{"formula": "cubic NbAlPbBaO₆", "sg": "F4̄3m", "xc": "r²SCAN", "magnetic moment [μB/atom]": 0.00}